First-principles data

Crystal, Case, Method, Remark, Result
Si2Cl6 adsorbed on Si-terminated IrSi(011) (axes b < a < c) precovered with 10.2 P per nm², 1.57 nm² cell, optB88-vdW//rev-vdW-DF2, the same calculation in rev-vdW-DF2 missed its lab check on clean surfaces, E_ad (negative = bound) -0.74 eV; change in adsorption energy relative to the clean surface (positive = weaker binding) -0.02 eV
CH3CH(CH3)OH on Ir(111) with 7.8 preadsorbed Cl atoms per nm², A = 1.03 nm², optB88-vdW//rev-vdW-DF2, "the same calculation in rev-vdW-DF2 missed its lab check on clean surfaces; the layer rearranges into a higher form than its reference, and a lower one may exist; the search may have missed a lower arrangement of the layer", E_ad (negative = bound) -0.66 eV; change in adsorption energy relative to the clean surface (positive = weaker binding) 0.26 eV
N2 adsorbed on the (0001) face of ruthenium already covered with 1.9 cyclopentadienyl ligands per square nanometer, A = 1.59 nm², optB88-vdW//rev-vdW-DF2, the same calculation in rev-vdW-DF2 missed its lab check on clean surfaces, E_ad (negative = bound) -0.85 eV
"W(NtBu)2(NMe2)2 adsorbed on fluorinated wurtzite ZnO(10-10), with 11.9 F per nm²", "not dissociated, surface concentration 0.50E14 cm-2", r²SCAN+rVV10, "not checked against measurements; the surface is metastable, as it has a lower form; a bond of the surface opens", "energy of adsorption, negative when adsorption is favorable -2.52 eV"
"AlMe2(OiPr) adsorbed on fluorinated anatase TiO2(101), with 5.2 terminal F and 5.2 bridging F per nm²", "not dissociated, surface concentration 0.86E14 cm-2", r²SCAN+rVV10, "not checked against measurements; counts from the monomer, though the vapour can be largely dimers", "energy of adsorption, negative when adsorption is favorable -1.69 eV"
HCOOH adsorbed on Rh(211) precovered with 1.7 (Cp) per nm², 1.78 nm² cell, optB88-vdW//rev-vdW-DF2, the same calculation in rev-vdW-DF2 missed its lab check on clean surfaces; the search may have missed a lower arrangement of the layer, E_ad (negative = bound) -1.03 eV
PH3 adsorbed on the bare (110) facet of Cu, "not dissociated, surface concentration 0.93E14 cm-2", r²SCAN+rVV10, this method missed its lab check, "energy of adsorption, negative when adsorption is favorable -1.12 eV"
AlH2(CH3) adsorbed on the Al/Ru-terminated RuAl(110) surface, -, r²SCAN+rVV10//rev-vdW-DF2, the same calculation in rev-vdW-DF2 missed its lab check; a bond is so stretched that an adsorbate may be little more than its pieces; the slab's lower magnetic state isn't used, "E_ad (negative = bound) -4.42 eV; energy of formation from Al(s), CH4(g) and H2(g) -2.67 eV"
MoBr4 adsorbed on Si-terminated Mo3Si(110) precovered with 7.4 Cl per nm², 1.35 nm² cell, optB88-vdW//rev-vdW-DF2, "the same calculation in rev-vdW-DF2 missed its lab check on clean surfaces; the layer rearranges into a higher form than its reference, and a lower one may exist", E_ad (negative = bound) -1.03 eV
AlI3 adsorbed on Al-terminated Al3Ta(110) precovered with 5.7 I per nm², A = 1.4 nm², rev-vdW-DF2, "this method missed its lab check on clean surfaces; the layer rearranges into a higher form than its reference, and a lower one may exist; an adsorbed state may be short-lived", E_ad (negative = bound) -0.05 eV; change in adsorption energy relative to the clean surface (positive = weaker binding) 2.61 eV
"SiMe3Cl adsorbed on GaN(0001), with three Cl for every four top Ga atoms", "not dissociated, surface concentration 0.95E14 cm-2", HSE06-D3//r²SCAN+rVV10, not checked against measurements; the slab has an unscreened polarization field, "energy of adsorption, negative when adsorption is favorable -0.45 eV"
"MeOH adsorbed on bare tetragonal SrTiO3(001), TiO2-ended", "not dissociated, surface concentration 0.83E14 cm-2", r²SCAN+rVV10, the real surface's reconstruction is left out, "energy of adsorption, negative when adsorption is favorable -1.13 eV"